First-principles data

Compound, Space group, Case, Theory, Result
Sn3S4Se2, -, "neutral vacant Se site (VSe) in a sheet, 36-atom host supercell", LDA, calculated widest gap in the density of states around EF 0.972 eV; calculated HOMO-LUMO energy gap ΔEHL 0.000 eV
Na2PbMnBr6, R3, "neutral Br vacancy (site 2 of 2), 30-atom cell, from the pure elements", MACE-MPA-0 (machine-learned potential), ΔEf 2.12 eV
Fe2CrMn, #71, -, PET-OMat-S (machine-learned potential), cell volume per atom 11.3 Å³/atom
SrAgIn, #189, "(10-10) surface plane, 13.5 Å thick layer", PBEsol, vacuum work function 2.66 eV
NiAgCu3, #160, "(11-20) surface plane, 5.2 Å thick layer", PBEsol, surface formation energy 1.71 J/m²
TiNbMoZn, #99, "(110) surface plane, 4.6 Å thick layer", PBEsol, density of states N(E) averaged over approximately EF ± 0.2 eV 1.118 states/eV per atom
high-temperature Ru2Ge3, -, "Mo replacing Ge (MoGe) (5-fold site), Mo doping level: 4.17%", PBEsol, M_tot per cell 2 Bohr magnetons; maximum spin magnetic moment on a single atom 0.807 Bohr magnetons
AgCuAl2Te4, #82, "P replacing Te (PTe), sublattice concentration 1/16", r2SCAN, "lattice parameter along the a axis 6.130 Å; c 12.08 Å; ⟨dNN⟩ (dopant site, 4-fold coordination) 2.339 Å; relative variation of the volume per atom -2.245 %"
La8Sb2Se5S, Cm, far pair, LDA, density of states N(E) averaged over approximately EF ± 0.4 eV 0.499 states/eV per atom
BeZnGe2N4, #40, -, r2SCAN, cell volume per atom 10.3 Å³/atom
Ti3NiAg2Al15, Cm, -, LDA, density of states N(E) averaged over approximately EF ± 0.4 eV 0.501 states/eV per atom
Mg2ZnO3, #65, "(010) surface plane, 6.4 Å thick layer", N12-SX, calculated electronic band gap 2.89 eV